Dy₅SiS₅ (space group C2/m) by r²SCAN -> ΔE_f -2.13 eV atom⁻¹